Formula & Space group & Functional & Result \\
\hline
SnPd3Te2Se6 & P1 & r²SCAN & electronic DOS in a window of about ±0.4 eV centered on the Fermi energy 0.335 states/eV per atom \\
Mo$_{3}$Au$_{5}$ & Cmmm, #65 & r²SCAN & electronic DOS in a window of about ±0.2 eV centered on the Fermi energy 0.930 states/eV per atom \\